DFT results

With RPBE, we obtain for ordered Hf$_{0.5}$Zr$_{0.5}$N(11$\bar{2}$0) surface (space group P$\bar{6}$m2, #187) (9.4 Å thick) a DOS near E$_F$ (about ±0.2 eV) of 0.505 states/eV per atom.